DFT results

## CaCrF6 in R-3
r2SCAN+U results
gap slope with pressure: -54.0 meV/GPa
theoretical gap slope with log volume: 0.53 eV
theoretical least direct gap slope with log volume: 0.40 eV
log moment slope with log volume: -0.01
hydrostatic bulk modulus: 9.8 GPa

## SrLa3Ru in Pm-3m
r2SCAN results
permittivity at 633 nm (ε1): 1.9
permittivity at 633 nm (ε2): 14

## Rb2MnI6 in Fm-3m
HSE06 results
theoretical gap of one spin: 3.19 eV

## CuAuNb2S4 in P-3m1
r2SCAN results
energy above hull: 56 meV/atom
cohesive energy: 4.94 eV/atom
density: 6.49 g/cm³
formation energy with spin-orbit coupling: -0.933 eV/atom